Calculated properties

r2SCAN with the coupling to phonons gives ScMo2B4P (P-6m2) (spin-orbit: if heavy) a γ (r2SCAN, with SOC correction if any) of 11.48 mJ/(mol K²).

r2SCAN with the coupling to phonons gives Mg6B2N (P-6m2) (spin-orbit: if heavy) a γ (r2SCAN, with SOC correction if any) of 5.40 mJ/(mol K²).

r2SCAN with the coupling to phonons predicts that Sc3AlN (Pm-3m) has a γ (r2SCAN, with SOC correction if any) of 6.93 mJ/(mol K²).

r2SCAN with the coupling to phonons gives Zr6AlO (R-3, No. 148) a γ (r2SCAN, with SOC correction if any) of 29.09 mJ/(mol K²).

r2SCAN with the coupling to phonons predicts that NiBe3 (P3m1, No. 156) has a γ (r2SCAN, with SOC correction if any) of 3.00 mJ/(mol K²).

r2SCAN with the coupling to phonons predicts that Li5B6C6 (P-31m) (spin-orbit: if heavy) has a γ (r2SCAN, with SOC correction if any) of 15.95 mJ/(mol K²).

r2SCAN with the coupling to phonons gives ScBe2C2 (P-3m1, No. 164) (spin-orbit: if heavy) a γ (r2SCAN, with SOC correction if any) of 6.26 mJ/(mol K²).

r2SCAN with the coupling to phonons gives CoAl6Si2 (P-62m, No. 189) a γ (r2SCAN, with SOC correction if any) of 4.78 mJ/(mol K²).